Simulation summary

| Formula | Case | Method | Remark | Result |
|---|---|---|---|---|
| Co diffusion in bulk hcp Ru | - | DFT-PBEsol | the same calculation in r2SCAN missed its lab check | energy of the substitutional Co above the most stable state of Co there 0.00 eV; energy of the pair of substitutional Co and a vacancy on Ru sites above the most stable state of Co there 3.02 eV |
| Co migration along the Ti-terminated Cu(111)/TiN(111) coincidence interface | near-coincidence 4:3 cell, rotated through 30°, TiN layer under -2.4% and -2.4% in-plane strain | DFT-PBEsol | the same calculation in r2SCAN missed its lab check; an idealized interface | energy of the substitutional Co above the most stable state of Co there 0.00 eV |
| Co diffusion along the coincidence interface of Cu(111) with Al-terminated wurtzite AlN(0001) | near-coincidence 13:9 cell, rotated through 13.9°, AlN layer under -2.2% and -2.2% in-plane strain | RPBE | the same calculation in r2SCAN missed its lab check; an idealized interface | energy of the substitutional Co above the most stable state of Co there 0.00 eV; energy of the pair of substitutional Co and a vacancy on Cu sites above the most stable state of Co there 0.94 eV; energy of the Co interstitial or interstitialcy above the most stable state of Co there 1.57 eV |